Compound	Case	Method	Remark	Result
Ti_Ni at the CSL interface between NiAl(110) and bilayer graphene	solute coverage of one atom per 1.04 nm², surface unit cells matched 9:20, relative rotation 30°, 0.8% and -1.2% strain on graphene	r²SCAN+rVV10	not checked against measurements; an idealized interface, with no sites tried inside the graphene	free-surface segregation energy from a substitutional site in bulk NiAl (negative if bound) (solute on the graphene fracture surface) 2.53 eV
IrO₂(ads) on Ir(100)	-	detailed balance with unit sticking on rev-vdW-DF2	this method missed its lab check on binding energies	log10(k_des/s⁻¹) at 200 °C -34.2; log10(k_des/s⁻¹) at 300 °C -25.2; log10(k_des/s⁻¹) at 400 °C -18.8